{"compound": "Cs2AlGaS4", "space_group": "C2", "method": "SevenNet-l3i5 (machine-learned potential)", "shear modulus (Hill average) [GPa]": 5.69, "Young's modulus (Hill average) [GPa]": 14.78, "highest zone-centre vibration of the computed cell [cm⁻¹]": 446.2, "energy of mixing from CsGaS2 and CsAlS2 in the C2/c structure [meV/atom]": 1.803, "Poisson's ratio (Hill average)": 0.298, "longitudinal speed of sound in a polycrystal [km/s]": 2.530}
{"compound": "In3Ga2Al2As7", "space_group": "R3m", "method": "MACE-MPA-0 (machine-learned potential)", "shear modulus (Hill average) [GPa]": 24.63, "Young's modulus (Hill average) [GPa]": 64.74, "elastic constant C11 [GPa]": 98.88, "elastic constant C12 [GPa]": 40.74, "elastic constant C13 [GPa]": 32.99, "elastic constant C33 [GPa]": 111.3}
{"compound": "ordered NiGe0.5Si0.5", "space_group": "P2_1/m", "method": "PET-OMat-S (machine-learned potential)", "shear modulus (Hill average) [GPa]": 55.36, "Young's modulus (Hill average) [GPa]": 147.4}
{"compound": "MgZnGeO4", "space_group": "Imma", "method": "MACE-MPA-0 (machine-learned potential)", "shear modulus (Hill average) [GPa]": 63.52, "Young's modulus (Hill average) [GPa]": 166.2, "highest zone-centre vibration of the computed cell [cm⁻¹]": 626.8}
{"compound": "Cd3Hg3S2Se4", "space_group": "P3m1", "method": "PET-OMat-S (machine-learned potential)", "shear modulus (Hill average) [GPa]": 15.05, "Young's modulus (Hill average) [GPa]": 40.66, "elastic constant C11 [GPa]": 66.36, "elastic constant C12 [GPa]": 38.37, "elastic constant C13 [GPa]": 30.66, "elastic constant C33 [GPa]": 75.69}
{"compound": "Hg3Bi2S2Cl8", "space_group": "C2/m", "method": "rVV10", "shear modulus (Hill average) [GPa]": 10.40, "Young's modulus (Hill average) [GPa]": 28.11, "Poisson's ratio (Hill average)": 0.351}
{"compound": "ZnCd7S2Se2Te4", "space_group": "Pm", "method": "PET-OMat-S (machine-learned potential)", "shear modulus (Hill average) [GPa]": 15.27, "Young's modulus (Hill average) [GPa]": 40.78, "highest zone-centre vibration of the computed cell [cm⁻¹]": 251.2, "energy of mixing from Cd4SSeTe2 and Zn4SSeTe2 in the R3m structure [meV/atom]": -2.804, "Poisson's ratio (Hill average)": 0.335, "longitudinal speed of sound in a polycrystal [km/s]": 3.414}
{"compound": "Mo3S5Se", "space_group": "Cm", "method": "PET-OMAD-S+D3(BJ) (machine-learned potential)", "shear modulus (Hill average) [GPa]": 51.53, "Young's modulus (Hill average) [GPa]": 126.8, "Poisson's ratio (Hill average)": 0.230}
{"compound": "TaNb3AsP3", "space_group": "Cm", "method": "PET-MAD-S 1.6 (machine-learned potential)", "shear modulus (Hill average) [GPa]": 97.35, "Young's modulus (Hill average) [GPa]": 244.3, "Poisson's ratio (Hill average)": 0.255, "longitudinal speed of sound in a polycrystal [km/s]": 6.088, "transverse speed of sound in a polycrystal [km/s]": 3.492, "elastic Debye temperature [K]": 455.4}
{"compound": "CoAl2", "space_group": "P2/m", "method": "MACE-MPA-0 (machine-learned potential)", "shear modulus (Hill average) [GPa]": 55.00, "Young's modulus (Hill average) [GPa]": 146.0}
{"compound": "Ga2LuAlO6", "space_group": "R3", "method": "MACE-MPA-0 (machine-learned potential)", "shear modulus (Hill average) [GPa]": 77.62, "Young's modulus (Hill average) [GPa]": 204.2, "highest zone-centre vibration of the computed cell [cm⁻¹]": 647.7, "energy of mixing from GaAlO3 and GaLuO3 in the R3c structure [meV/atom]": 30.83, "Poisson's ratio (Hill average)": 0.315, "longitudinal speed of sound in a polycrystal [km/s]": 6.456}
{"compound": "NbMoN2", "space_group": "P-6m2", "method": "PET-MAD-S 1.6 (machine-learned potential)", "shear modulus (Hill average) [GPa]": 143.8, "Young's modulus (Hill average) [GPa]": 363.4, "elastic constant C11 [GPa]": 445.5, "elastic constant C12 [GPa]": 160.5, "elastic constant C13 [GPa]": 131.8, "elastic constant C33 [GPa]": 570.0}
{"compound": "Li2H4O2BrCl", "space_group": "P21/m", "method": "SevenNet-0 (machine-learned potential)", "shear modulus (Hill average) [GPa]": 12.08, "Young's modulus (Hill average) [GPa]": 31.11, "highest zone-centre vibration of the computed cell [cm⁻¹]": 3409, "energy of mixing from LiH2OCl and LiH2OBr in the Cmcm structure [meV/atom]": 1.895, "Poisson's ratio (Hill average)": 0.288, "longitudinal speed of sound in a polycrystal [km/s]": 4.270}
{"compound": "InGaAlAs3", "space_group": "P3m1", "method": "revPBE", "remark": "doubtful", "shear modulus (Hill average) [GPa]": 30.61, "Young's modulus (Hill average) [GPa]": 77.12, "elastic constant C11 [GPa]": 98.04, "elastic constant C12 [GPa]": 36.89, "elastic constant C13 [GPa]": 25.33, "elastic constant C33 [GPa]": 110.2}
{"compound": "ordered Sc0.75In0.25N", "space_group": "Pm-3m", "method": "PET-OMAD-S (machine-learned potential)", "shear modulus (Hill average) [GPa]": 136.8, "Young's modulus (Hill average) [GPa]": 333.6, "energy of mixing from ScN and InN in the Fm-3m structure [meV/atom]": 66.62, "Poisson's ratio (Hill average)": 0.219, "longitudinal speed of sound in a polycrystal [km/s]": 8.314, "transverse speed of sound in a polycrystal [km/s]": 4.987}
{"compound": "Sn3Si5", "space_group": "P-43m", "method": "GFN1-xTB (tight binding)", "shear modulus (Hill average) [GPa]": 25.67, "Young's modulus (Hill average) [GPa]": 68.90, "highest zone-centre vibration of the computed cell [cm⁻¹]": 436.5, "energy of mixing from Si and Sn in the Fd-3m structure [meV/atom]": 144.7, "Poisson's ratio (Hill average)": 0.342, "Vickers hardness (empirical estimate) [GPa]": 3.876}
{"compound": "ordered Sc0.5In0.5N", "space_group": "Pmmn", "method": "PET-MAD-S 1.6 (machine-learned potential)", "shear modulus (Hill average) [GPa]": 117.2, "Young's modulus (Hill average) [GPa]": 292.2}
{"compound": "ordered Mg0.75Zn0.25O", "space_group": "Pm-3m", "method": "PBE", "shear modulus (Hill average) [GPa]": 103.3, "Young's modulus (Hill average) [GPa]": 253.8, "energy of mixing from MgO and ZnO in the Fm-3m structure [meV/atom]": -3.771, "Poisson's ratio (Hill average)": 0.228, "longitudinal speed of sound in a polycrystal [km/s]": 8.254, "transverse speed of sound in a polycrystal [km/s]": 4.899}
{"compound": "Sn2PtS4Se2", "space_group": "C2/m", "method": "SevenNet-l3i5+D3(BJ) (machine-learned potential)", "shear modulus (Hill average) [GPa]": 21.25, "Young's modulus (Hill average) [GPa]": 53.69}
{"compound": "ordered Mg0.5Cd0.5Cl2", "space_group": "C2/m", "method": "MACE-MPA-0+D3(BJ) (machine-learned potential)", "shear modulus (Hill average) [GPa]": 14.45, "Young's modulus (Hill average) [GPa]": 36.41}
{"compound": "Ta2NbGe6", "space_group": "C222", "method": "PET-MAD-S 1.6 (machine-learned potential)", "shear modulus (Hill average) [GPa]": 115.6, "Young's modulus (Hill average) [GPa]": 271.9, "highest zone-centre vibration of the computed cell [cm⁻¹]": 252.3, "energy of mixing from TaGe2 and NbGe2 in the P6222 structure [meV/atom]": -0.583, "Poisson's ratio (Hill average)": 0.176, "longitudinal speed of sound in a polycrystal [km/s]": 5.350}
{"compound": "AlIn3N4", "space_group": "P-43m", "method": "MACE-MPA-0 (machine-learned potential)", "shear modulus (Hill average) [GPa]": 58.35, "Young's modulus (Hill average) [GPa]": 152.7, "energy of mixing from InN and AlN in the F-43m structure [meV/atom]": 24.46, "Poisson's ratio (Hill average)": 0.309, "Vickers hardness (empirical estimate) [GPa]": 8.810, "longitudinal speed of sound in a polycrystal [km/s]": 5.873}
{"compound": "Pt10TlInAsP", "space_group": "Pmm2", "method": "PET-OMat-S (machine-learned potential)", "shear modulus (Hill average) [GPa]": 51.30, "Young's modulus (Hill average) [GPa]": 140.8, "highest zone-centre vibration of the computed cell [cm⁻¹]": 305.0, "energy of mixing from Pt10Tl2AsP and Pt10In2AsP in the Pmmm structure [meV/atom]": -0.478}
{"compound": "In4Ga2Al2Sb3As5", "space_group": "Amm2", "method": "MACE-MPA-0 (machine-learned potential)", "shear modulus (Hill average) [GPa]": 22.99, "Young's modulus (Hill average) [GPa]": 59.98, "highest zone-centre vibration of the computed cell [cm⁻¹]": 305.5, "energy of mixing from In2GaAlSb4 and In2GaAlAs4 in the Pmm2 structure [meV/atom]": 16.23}
{"compound": "Li2Pd4BiAsO8", "space_group": "P4mm", "method": "SevenNet-0 (machine-learned potential)", "shear modulus (Hill average) [GPa]": 20.22, "Young's modulus (Hill average) [GPa]": 54.14, "highest zone-centre vibration of the computed cell [cm⁻¹]": 522.5, "energy of mixing from LiPd2BiO4 and LiPd2AsO4 in the P4/nmm structure [meV/atom]": -4.732, "Poisson's ratio (Hill average)": 0.339, "longitudinal speed of sound in a polycrystal [km/s]": 3.529}
{"compound": "PdPtGeSi", "space_group": "Pmn2_1", "method": "PET-MAD-S 1.6 (machine-learned potential)", "shear modulus (Hill average) [GPa]": 58.20, "Young's modulus (Hill average) [GPa]": 154.1, "highest zone-centre vibration of the computed cell [cm⁻¹]": 375.6, "energy of mixing from Pd2GeSi and Pt2GeSi in the Pmn21 structure [meV/atom]": -27.84}
{"compound": "In2AlGaS6", "space_group": "R3", "method": "PET-OMat-S+D3(BJ) (machine-learned potential)", "shear modulus (Hill average) [GPa]": 27.49, "Young's modulus (Hill average) [GPa]": 74.12, "highest zone-centre vibration of the computed cell [cm⁻¹]": 364.4, "energy of mixing from InGaS3 and InAlS3 in the R3c structure [meV/atom]": 1.672, "Poisson's ratio (Hill average)": 0.348, "longitudinal speed of sound in a polycrystal [km/s]": 5.191}
{"compound": "MgZnGa4O8", "space_group": "F-43m", "method": "GFN1-xTB (tight binding)", "shear modulus (Hill average) [GPa]": 37.75, "Young's modulus (Hill average) [GPa]": 100.2, "highest zone-centre vibration of the computed cell [cm⁻¹]": 522.5, "energy of mixing from ZnGa2O4 and MgGa2O4 in the Fd-3m structure [meV/atom]": -6.128, "Poisson's ratio (Hill average)": 0.327, "longitudinal speed of sound in a polycrystal [km/s]": 5.312}
{"compound": "Mg2GeSiN4", "space_group": "Pc", "method": "PET-MAD-S 1.6 (machine-learned potential)", "shear modulus (Hill average) [GPa]": 101.1, "Young's modulus (Hill average) [GPa]": 252.3}
{"compound": "PbAl2SnO6", "space_group": "R3", "method": "PBE", "shear modulus (Hill average) [GPa]": 72.47, "Young's modulus (Hill average) [GPa]": 186.7, "elastic constant C11 [GPa]": 300.1, "elastic constant C12 [GPa]": 120.4}
{"compound": "Ag2AlF5", "space_group": "P4/mmm", "method": "RPBE", "remark": "doubtful: the cell is unstable against strain in DFT", "shear modulus (Hill average) [GPa]": 7.84, "Young's modulus (Hill average) [GPa]": 21.95, "elastic constant C11 [GPa]": 61.26, "elastic constant C12 [GPa]": 8.72, "elastic constant C13 [GPa]": 24.59, "elastic constant C33 [GPa]": 119.5}
{"compound": "Sn4S5TeSe2", "space_group": "Cm", "method": "r2SCAN", "shear modulus (Hill average) [GPa]": 24.94, "Young's modulus (Hill average) [GPa]": 62.14, "highest zone-centre vibration of the computed cell [cm⁻¹]": 310.5, "energy of mixing from Sn4S5Se3 and Sn4S5Te3 in the R3m structure [meV/atom]": 3.858, "Poisson's ratio (Hill average)": 0.246, "longitudinal speed of sound in a polycrystal [km/s]": 3.884}